{"compound": "intermetallic Ba3RhPd", "space_group": "P21/m, no. 11", "method": "r2SCAN meta-GGA", "orbital-resolved DOS at EF for Ba 5d (eV⁻¹ per Ba atom)": 0.52, "orbital-resolved DOS at EF for Rh 4d (eV⁻¹ per Rh atom)": 0.56, "orbital-resolved DOS at EF for Pd 4d (eV⁻¹ per Pd atom)": 0.068}
{"compound": "Nb2RhSe6", "space_group": "C2/m", "method": "r2SCAN+rVV10", "orbital-resolved DOS at EF for Rh 4d (eV⁻¹ per Rh atom)": 0.58, "orbital-resolved DOS at EF for Nb 4d (eV⁻¹ per Nb atom)": 0.42, "orbital-resolved DOS at EF for Se 4p (eV⁻¹ per Se atom)": 0.19}